Computed values

When a Ru-for-Zr substitution (RuZr) in monoclinic O₂Zr [P2₁/c] (charge +1, spin 3/2, about C1 symmetry, nucleus: O with 1 Ru at 2.04 Å and 3 Zr at 2.21 to 2.51 Å, 2.04 Å from the atom with the most spin) is calculated with HSE06, the ¹⁷O HFC principal value A_ii (lowest in magnitude) is 3.18 MHz, the ¹⁷O principal hyperfine coupling constant (middle by magnitude) is -5.92 MHz, the ¹⁷O A-tensor eigenvalue of largest magnitude is -8.36 MHz and the core contribution to the ¹⁷O Fermi contact term is 4.08 MHz.

When Ga on Ti's site next to a vacancy of O in rutile TiO2 [P42/mnm] (charge 0, spin 1/2, about C1 symmetry, nucleus: O with 3 Ti at 1.85 to 2.02 Å, 2.02 Å from the atom with the most spin) is calculated with HSE06 (remark: the defect's images may have set the spin's place), the ¹⁷O HFC principal value A_ii (lowest in magnitude) is 0.58 MHz, the ¹⁷O principal hyperfine coupling constant (middle by magnitude) is 8.15 MHz, the ¹⁷O A-tensor eigenvalue of largest magnitude is 10.9 MHz and the core contribution to the ¹⁷O Fermi contact term is -1.50 MHz.

We ran HSE06 on a Sn-for-Si substitution complexed with an Al-for-Si substitution (SnSi–AlSi) in alpha-quartz O₂Si [P3₂21] (charge 0, spin 1/2, about C1 symmetry, nucleus: O with 1 Si at 1.61 Å and 1 Al at 1.71 Å, 2.52 Å from the atom with the most spin) (remark: HSE06, which gave the structure, may spread the hole too far) and found that its ¹⁷O HFC principal value A_ii (lowest in magnitude) is 5.52 MHz, its ¹⁷O principal hyperfine coupling constant (middle by magnitude) is 6.04 MHz, its ¹⁷O A-tensor eigenvalue of largest magnitude is -84.6 MHz and its core contribution to the ¹⁷O Fermi contact term is 25.0 MHz.

We ran HSE06 on a Ni-for-Hf substitution (NiHf) in zircon-type HfO₄Si (charge -2, spin 1, about C2v symmetry, nucleus: O with 1 Si at 1.61 Å, 1 Hf at 2.16 Å and 1 Ni at 2.20 Å, 2.2 Å from the atom with the most spin, mean of 2 alike) and found that its ¹⁷O HFC principal value A_ii (lowest in magnitude) is -11.4 MHz, its ¹⁷O principal hyperfine coupling constant (middle by magnitude) is -11.5 MHz, its ¹⁷O A-tensor eigenvalue of largest magnitude is -18.0 MHz and its core contribution to the ¹⁷O Fermi contact term is 0.97 MHz.

When an As-for-Ga substitution (AsGa) in beta-Ga₂O₃ (charge +1, spin 1/2, on the Ga site with 4 O at a mean 1.84 Å, about Cs symmetry, nucleus: O with 1 As at 1.92 Å and 3 Ga at 2.04 to 2.08 Å, 1.92 Å from the atom with the most spin) is calculated with HSE06 (remark: this charge is never the stable one), the ¹⁷O HFC principal value A_ii (lowest in magnitude) is -133 MHz, the ¹⁷O principal hyperfine coupling constant (middle by magnitude) is -134 MHz, the ¹⁷O A-tensor eigenvalue of largest magnitude is -254 MHz and the core contribution to the ¹⁷O Fermi contact term is 32.2 MHz.

We ran HSE06 on a Ge-for-Y substitution complexed with a Ge-for-Y substitution (GeY–GeY) in bixbyite O₃Y₂ (charge -1, spin 1/2, on the Y site with 6 O at a mean 2.28 Å and the Y site with 6 O at a mean 2.28 Å, about C1 symmetry, nucleus: O with 3 Y at 2.17 to 2.21 Å, 2.75 Å from the atom with the most spin) (remark: this charge is never the stable one) and found that its ¹⁷O HFC principal value A_ii (lowest in magnitude) is -11.1 MHz, its ¹⁷O principal hyperfine coupling constant (middle by magnitude) is -11.2 MHz, its ¹⁷O A-tensor eigenvalue of largest magnitude is -24.9 MHz and its core contribution to the ¹⁷O Fermi contact term is 3.48 MHz.

We ran HSE06 on a Cr-for-La substitution (CrLa) in hexagonal La₂O₃ (charge -2, spin 5/2, about C1 symmetry, nucleus: O with 4 La at 2.33 to 2.65 Å, 2.89 Å from the atom with the most spin) (remark: this charge is never the stable one; the ground state is unsure) and found that its ¹⁷O HFC principal value A_ii (lowest in magnitude) is -3.22 MHz, its ¹⁷O principal hyperfine coupling constant (middle by magnitude) is -3.32 MHz, its ¹⁷O A-tensor eigenvalue of largest magnitude is -6.67 MHz and its core contribution to the ¹⁷O Fermi contact term is 0.72 MHz.

When the O vacancy complexed with a F-for-O substitution (VO–FO) in θ-Al₂O₃ [C2/m] (charge 0, spin 1/2, on the O site with 3 Al at a mean 1.83 Å and the O site with 3 Al at a mean 1.79 Å, about C1 symmetry, nucleus: O with 3 Al at 1.78 to 1.84 Å, 3.39 Å from the atom with the most spin) is calculated with HSE06, the ¹⁷O HFC principal value A_ii (lowest in magnitude) is -41.0 MHz, the ¹⁷O principal hyperfine coupling constant (middle by magnitude) is -41.5 MHz, the ¹⁷O A-tensor eigenvalue of largest magnitude is -53.1 MHz and the core contribution to the ¹⁷O Fermi contact term is 2.09 MHz.